Computed values

Q: What does HSE give for CeScSb [I4/mmm]?
A: The average DOS within approximately ±0.2 eV of the Fermi level is 0.905 states/eV per atom, the near-E_F spin polarization is 48.30 % and the maximum site-projected spin moment is 1.041 μ_B.

Q: What does r²SCAN give for Au3AgIn5 [I-4m2]?
A: The cell length a is 4.633 Å, the unit-cell parameter c is 19.36 Å, the density is 10.17 g/cm³, the average nearest-neighbor distance ⟨d_NN⟩ is 2.800 Å and the shortest interatomic distance d_min is 2.774 Å.

Q: What does GGA-PBEsol give for Sn on the Sb site (Sn_Sb) in SrCaSb [I4/mmm] (1 in 10)?
A: The net spin magnetic moment per cell is 1 μ_B and the maximum site-projected spin moment is 0.030 μ_B.

Task: estimate the GGA-PBEsol result for a neutral Pd vacancy (V_Pd) (site 2 of 2) in CrPtPd6 [P4/mmm] (32-atom cell, from the pure elements).
Answer: energy of formation 1.50 eV

Q: What does HSE give for the Zr3Sn(111) surface [Pm-3m] (7.6 Å film)?
A: The calculated electronic band gap is 0.00 eV.
Experimentally, bulk Zr3Sn (A15, Pm-3n) has a band gap of 0 eV (a metal, no gap).

Task: estimate the GGA-PBEsol result for Mg6S5Se [C222] (remark: doubtful).
Answer: hole effective mass m_h* harmonically averaged over directions 0.652 m0

Q: What does PBEsol+DMFT give for the Fe2Al(001) surface [I41/amd] (16.7 Å film)?
A: The largest paramagnetic-state d-shell local moment at long times is 1.848 μ_B and the largest unscreened (instantaneous) d-shell local moment is 2.304 μ_B.

Task: estimate the HSEsol result for the CoNi5(010) surface [Cmmm] (10.4 Å film) (remark: doubtful: it includes the strain energy of another functional's geometry).
Answer: surface energy γ 2.27 J/m²

Task: estimate the r²SCAN result for MgCd5Te6 [R3].
Answer: cell length a 8.004 Å and unit-cell parameter c 22.73 Å

Q: What does r²SCAN give for a neutral Cu vacancy (V_Cu) in Rh4CuZn3 [I4/mmm] (32-atom cell, from the pure elements)?
A: The energy of formation is 1.67 eV.

Q: What does optB88-vdW give for a neutral In vacancy (V_In) in In2Au4SbBi [I4/mmm] (32-atom cell, from the pure elements) (remark: doubtful: it includes the strain energy of another functional's geometry)?
A: The energy of formation is 0.21 eV.

Q: What does HISS give for SrSnP2O8 [C2/m]?
A: The calculated largest energy gap near the Fermi level is 6.866 eV and the calculated gap between the highest occupied and lowest unoccupied levels is 6.866 eV.
When SrSnP2O8 (phase not stated) is measured, the optical gap is 3.76 eV (UV absorption edge, UV-Vis absorption).

Task: estimate the GGA-PBEsol result for Sb substituting for Ag (site 1 of 2) in 4H-Ag [P63/mmc] (1 in 36) (remark: doubtful).
Answer: substitutional energy -0.11 eV

Q: What does GGA-PBEsol give for Zn on the Ni site (Zn_Ni) in CaNi4Ga8 [C2/m] (1 in 8)?
A: The substitutional energy is 1.04 eV.

Task: estimate the r2SCAN+SOC result for PtAu4Ag [Cmc21] (remark: doubtful: it includes the strain energy of another functional's geometry).
Answer: ΔH_f -0.01 eV atom⁻¹

Q: What does WC give for BaAu3Ga2 [P6/mmm] (remark: doubtful)?
A: The average DOS within approximately ±0.4 eV of the Fermi level is 0.511 states/eV per atom.

Q: What does GGA-PBEsol give for Pb on the Ga site (Pb_Ga) in Sr4GaSi3 [Pmm2] (1 in 4)?
A: The substitutional energy is 0.09 eV.

Task: estimate the r²SCAN result for the Ni2H(10-10) surface [P-3m1] (10.9 Å film).
Answer: work function φ 4.07 eV

Q: What does r²SCAN give for ZrMoZn4 [F-43m]?
A: The cell length a is 7.104 Å.

Q: What does LDA give for Pb on the In site (Pb_In) (10-fold site) in NiIn5 [I4/mcm] (1 in 20) (remark: doubtful)?
A: The average DOS within approximately ±0.4 eV of the Fermi level is 0.355 states/eV per atom.

Q: What does SCAN0 give for Al substituting for Ge (3-fold site) in ZrGe2N4 [R3m] (1 in 8) (remark: doubtful: the moment doesn't fit the electron count, so bands are partly filled on this k-mesh)?
A: The calculated largest energy gap near the Fermi level is 2.930 eV, the calculated gap between the highest occupied and lowest unoccupied levels is 0.000 eV, the net spin magnetic moment per cell is 0.750 μ_B and the maximum site-projected spin moment is 0.063 μ_B.

Q: What does GGA-PBEsol give for the (010) surface of Y3RhNi [P21/m] (3.9 Å film)?
A: The surface energy γ is 1.11 J/m².

Q: What does r2SCAN+D3(BJ) give for Cl on the S site (Cl_S) (next to 2 In and 1 Sc) in ScInS3 [Cc] (1 in 18) (remark: doubtful)?
A: The net spin magnetic moment per cell is 0.185 μ_B and the maximum site-projected spin moment is 0.025 μ_B.

Q: What does GGA-PBEsol give for a (10-10) thin film of Ta2Co3Sn (about 13 Å thick (on the ordered crystal's own axes), with Fe for the outermost Co) (remark: doubtful)?
A: The work function φ is 4.42 eV.